[r2SCAN meta-GGA] Ca₅Rh₉Si₄ (space group No. 187): computed band gap = 0.00 eV